Calculations on the (122) surface of LiAg5Cd4 (P-1) with DFT-r2SCAN yield a surface formation energy of 0.76 J/m². Calculations on Sr2In2O5 (Pnma) with DFT-r2SCAN yield a shear modulus of 44 GPa and a tensile modulus of 117 GPa.